| formula | space group | method | remark | result |
|---|---|---|---|---|
| GaAl$_3$Te$_4$ | P3m1, No. 156 | r2SCAN+rVV10 | - | volume 31 Å³/atom |
| TiNi$_5$Pb$_2$(001) slab | I4/mmm, No. 139 | r²SCAN | on (001), next to Pb | barrier to splitting gaseous H2S in r2SCAN 1.14 eV; barrier to splitting adsorbed H2S in r2SCAN 1.27 eV; transition-state energy for splitting H2S in r2SCAN 1.14 eV; energy of H2S's fragments side by side in r2SCAN 1.02 eV |
| CsSnCl$_3$ (cesium trichlorostannate) | Pnma, No. 62 | HSE | - | formation energy -1.5 eV/atom |
| LiBa$_2$Sr$_2$AgSc$_2$HfO$_8$Te$_2$ | I-4m2, No. 119 | HSE | - | calculated least direct gap 2.97 eV; calculated band gap with spin-orbit coupling 2.70 eV |